Computed values

Within GGA-PBEsol, Cr1 Ni1 Sn1 (F-43m, No. 216) (remark: not the ground state) is found to have a formation energy per atom of 0.13 eV atom⁻¹.
Within MS-PBEl, In5 P1 Sb4 (Cmmm, No. 65) (remark: doubtful: it includes the strain energy of another functional's geometry) is found to have a formation energy per atom of 0.14 eV atom⁻¹.